Computed values

monoclinic SrZnB₂O₅ (C2, No. 5), V_B[0], 27 atoms per supercell
functional: DFT-r2SCAN
avg. 1NN radial relaxation around the defect (+ outward, − inward): -0.126 angstrom
maximum displacement of a host atom from its unrelaxed position: 1.422 angstrom

TaSnS2Se2 (P-3m1), neutral Se vacancy, 24-atom cell
functional: r²SCAN+D3(BJ)
avg. 1NN radial relaxation around the defect (+ outward, − inward): 0.398 angstrom
maximum displacement of a host atom from its unrelaxed position: 0.448 angstrom

triclinic Y₆As₂PTe₃ (P1̄, No. 2), P_As[0], 36 atoms per supercell
functional: DFT-r2SCAN
avg. 1NN radial relaxation around the defect (+ outward, − inward): -0.061 angstrom
maximum displacement of a host atom from its unrelaxed position: 0.068 angstrom

tetragonal Mg₇NiO₈ (P4/mmm, No. 123), V_Mg[0] (site 1 of 4), 32 atoms per supercell
functional: DFT-r2SCAN
avg. 1NN radial relaxation around the defect (+ outward, − inward): 0.110 angstrom
maximum displacement of a host atom from its unrelaxed position: 0.151 angstrom

Co2GeSi (R3), neutral Co vacancy (site 3 of 4), 32-atom cell
functional: DFT-r2SCAN
avg. 1NN radial relaxation around the defect (+ outward, − inward): -0.039 angstrom
maximum displacement of a host atom from its unrelaxed position: 0.101 angstrom

trigonal Cd₇HgSe₈ (P3m1, No. 156), V_Se[0] (site 6 of 8), 48 atoms per supercell
functional: DFT-r2SCAN
avg. 1NN radial relaxation around the defect (+ outward, − inward): -0.478 angstrom
maximum displacement of a host atom from its unrelaxed position: 0.851 angstrom

K2AuBr4 (P4/mmm), neutral Au vacancy, 28-atom cell
functional: DFT-r2SCAN
avg. 1NN radial relaxation around the defect (+ outward, − inward): 0.400 angstrom
maximum displacement of a host atom from its unrelaxed position: 0.400 angstrom

orthorhombic PuPt (Cmcm, No. 63), V_Pu[0], 24 atoms per supercell
functional: DFT-PBEsol
avg. 1NN radial relaxation around the defect (+ outward, − inward): 0.049 angstrom
maximum displacement of a host atom from its unrelaxed position: 0.135 angstrom

tetragonal K₅AuO₂Te (P4/mmm, No. 123), V_Te[0], 36 atoms per supercell
functional: DFT-r2SCAN
avg. 1NN radial relaxation around the defect (+ outward, − inward): 0.068 angstrom
maximum displacement of a host atom from its unrelaxed position: 0.105 angstrom

Ba3In3Ga2 (P63/mmc), neutral In vacancy, 32-atom cell
functional: DFT-r2SCAN
remark: doubtful: the cell, or its vacuum, may be too small for this result
avg. 1NN radial relaxation around the defect (+ outward, − inward): -0.012 angstrom

tetragonal Mn₁₄FeCo (P4/mmm, No. 123), V_Mn[0] (site 4 of 5), 32 atoms per supercell
functional: DFT-r2SCAN
remark: doubtful: the cell may not be fully relaxed
avg. 1NN radial relaxation around the defect (+ outward, − inward): -0.056 angstrom
maximum displacement of a host atom from its unrelaxed position: 0.179 angstrom

orthorhombic Si₆C₅Ge (C222, No. 21), V_Si[0] (4-fold site), 48 atoms per supercell
functional: DFT-r2SCAN
avg. 1NN radial relaxation around the defect (+ outward, − inward): 0.310 angstrom
maximum displacement of a host atom from its unrelaxed position: 0.355 angstrom

monoclinic Ca₂VMnO₇ (Cm, No. 8), Vac_O[0] (site 3 of 5), 33 atoms per supercell
functional: DFT-HSE06
avg. 1NN radial relaxation around the defect (+ outward, − inward): -0.243 angstrom
maximum displacement of a host atom from its unrelaxed position: 2.550 angstrom

monoclinic Ba₂CN₂I₂ (C2/m, No. 12), V_Ba[0], 28 atoms per supercell
functional: DFT-r2SCAN
avg. 1NN radial relaxation around the defect (+ outward, − inward): 0.647 angstrom
maximum displacement of a host atom from its unrelaxed position: 0.704 angstrom

trigonal CrHfCN (P3m1, No. 156), V_Cr[0] (site 3 of 3), 48 atoms per supercell
functional: DFT-r2SCAN
avg. 1NN radial relaxation around the defect (+ outward, − inward): 0.083 angstrom
maximum displacement of a host atom from its unrelaxed position: 0.098 angstrom

tetragonal La₂Zn₇Ga (P4̄m2, No. 115), V_Zn[0] (site 4 of 5), 30 atoms per supercell
functional: DFT-r2SCAN
avg. 1NN radial relaxation around the defect (+ outward, − inward): -0.105 angstrom
maximum displacement of a host atom from its unrelaxed position: 0.180 angstrom

tetragonal Y₂TiPd₉ (P4/mmm, No. 123), V_Pd[0] (site 4 of 4), 24 atoms per supercell
functional: DFT-r2SCAN
avg. 1NN radial relaxation around the defect (+ outward, − inward): -0.048 angstrom
maximum displacement of a host atom from its unrelaxed position: 0.191 angstrom

rhombohedral PdAuBi₆ (R3̄, No. 148), Bi_Au[0], 32 atoms per supercell
functional: DFT-r2SCAN
avg. 1NN radial relaxation around the defect (+ outward, − inward): 0.252 angstrom
maximum displacement of a host atom from its unrelaxed position: 0.263 angstrom

tetragonal MgAgCu₂ (I4̄m2, No. 119), Cu_Ag[0], 32 atoms per supercell
functional: DFT-r2SCAN
avg. 1NN radial relaxation around the defect (+ outward, − inward): -0.065 angstrom
maximum displacement of a host atom from its unrelaxed position: 0.093 angstrom

orthorhombic SrAg₂Al₅ (Immm, No. 71), V_Al[0] (2-fold site), 32 atoms per supercell
functional: DFT-r2SCAN
avg. 1NN radial relaxation around the defect (+ outward, − inward): -0.181 angstrom
maximum displacement of a host atom from its unrelaxed position: 0.181 angstrom

tetragonal Sc₂ZrGa₉ (P4/mmm, No. 123), Zr_Sc[0], 24 atoms per supercell
functional: DFT-r2SCAN
avg. 1NN radial relaxation around the defect (+ outward, − inward): 0.011 angstrom
maximum displacement of a host atom from its unrelaxed position: 0.020 angstrom

triclinic Cd₅S₂Se₂Te (P1, No. 1), V_Cd[0] (next to 3 S and 1 Se), 30 atoms per supercell
functional: DFT-r2SCAN
avg. 1NN radial relaxation around the defect (+ outward, − inward): -0.048 angstrom
maximum displacement of a host atom from its unrelaxed position: 0.188 angstrom

cubic RhCuAl₂ (Fm3̄m, No. 225), V_Al[0], 32 atoms per supercell
functional: DFT-r2SCAN
avg. 1NN radial relaxation around the defect (+ outward, − inward): -0.038 angstrom
maximum displacement of a host atom from its unrelaxed position: 0.067 angstrom

tetragonal LaNiRuGe₂ (I4̄m2, No. 119), Ge_Ni[0], 25 atoms per supercell
functional: DFT-r2SCAN
avg. 1NN radial relaxation around the defect (+ outward, − inward): 0.222 angstrom
maximum displacement of a host atom from its unrelaxed position: 0.239 angstrom